Computed values

compound & symmetry & method & modulus of elasticity in shear [GPa] & Young's modulus E [GPa] & Poisson ratio (ν) & ρ [g/cm3] & hydrostatic bulk modulus [GPa] & universal anisotropic index \\
\hline
monoclinic Ga₄Au₂Ca₃ & C2/m & DFT (r2SCAN) & 35.3 & 88.6 & 0.26 & 6.81 & 56.6 & 0.53 \\